{"formula": "α-quartz SiO2", "sg": "P3221", "case": "vacancy of O next to a vacancy of O, charge +1, spin 1/2, about C1 symmetry, nucleus: Si with 4 O at 1.61 to 1.62 Å, 3.07 Å from the atom with the most spin", "xc": "HSE06", "remark": "this charge is never the stable one; the isotropic part lacks core polarization", "²⁹Si HFC Axx (principal value of smallest magnitude) [MHz]": -21.7, "²⁹Si A-tensor principal component of second-largest magnitude [MHz]": -21.8, "largest-magnitude principal component of A(²⁹Si) [MHz]": -27.1}
{"formula": "beta-Si₃N₄", "sg": "P6₃/m, #176", "case": "vacancy–H defect pair (Va_N–Hᵢ), charge -1, spin 1/2, on the N site with 3 Si at a mean 1.74 Å, about C1 symmetry, nucleus: Si with 1 H at 1.71 Å and 3 N at 1.77 to 1.81 Å, 2.93 Å from the atom with the most spin", "xc": "HSE06", "remark": "this charge is never the stable one; the isotropic part lacks core polarization", "²⁹Si HFC Axx (principal value of smallest magnitude) [MHz]": -415, "²⁹Si A-tensor principal component of second-largest magnitude [MHz]": -420, "largest-magnitude principal component of A(²⁹Si) [MHz]": -481}
{"formula": "3C-SiC", "sg": "F4̄3m, #216", "case": "O replacing C (O_C), 3C polytype, charge +1, spin 1/2, about Td symmetry, nucleus: Si with 3 C at 1.84 Å and 1 O at 2.02 Å, with the most spin, mean of 4 alike", "xc": "HSE06", "remark": "the cell is far too small for this state; the isotropic part lacks core polarization", "²⁹Si HFC Axx (principal value of smallest magnitude) [MHz]": -3.81, "²⁹Si A-tensor principal component of second-largest magnitude [MHz]": -3.81, "largest-magnitude principal component of A(²⁹Si) [MHz]": -19.6}
{"formula": "Si", "case": "Al–Co defect pair (Al_Si–Coᵢ), charge 0, spin 1, about C3v symmetry, nucleus: Si with 4 Si at 2.34 to 2.39 Å and 1 Co at 2.47 Å, 2.47 Å from the atom with the most spin, mean of 3 alike", "xc": "HSE06", "remark": "the isotropic part lacks core polarization", "²⁹Si HFC Axx (principal value of smallest magnitude) [MHz]": -4.29, "²⁹Si A-tensor principal component of second-largest magnitude [MHz]": -5.88, "largest-magnitude principal component of A(²⁹Si) [MHz]": -6.70}